First-principles data

| Crystal | Symmetry | Theory | Calculated E_g (direct) [eV] |
|---|---|---|---|
| trigonal As2EuO6 | P-31m, #162 | HSE | 0.89 |